Crystal, Case, Theory, Remark, Result
water interstitial (H2O or 2 OH) in amorphous In-Ga-Zn oxide of atomic ratio In:Ga:Zn = 1:1:4, "electron chemical potential at the conduction band bottom, against H2O vapour", r²SCAN, "a learned potential made the glass; not checked against measurements, and a related check on crystals missed; without dispersion", "standard deviation of the formation energy over sites neighboring voids, charge state 0, undissociated 0.35 eV"
interstitial N2 molecule in a-GaZnO with Ga:Zn = 1:2, "E_F at the CBM, relative to N2 gas", r²SCAN, a learned potential made the glass; not checked against measurements; without dispersion, standard deviation of the energy of formation at charge 0 across sites neighbouring voids 0.25 eV